Simulation summary

1. cleavage reaction N2H4(a) → 2 NH2(a) on the NH-covered Ru(0001) facet (5.9 NH per square nanometre), cell cross-section 1.02 nm^2: harmonic transition-state theory on RPBE//rev-vdW-DF2 (remark: the layer rearranges into a lower form than its reference) log10 of the backward rate constant in s⁻¹ (300 °C, per site at unit coverages) -4.0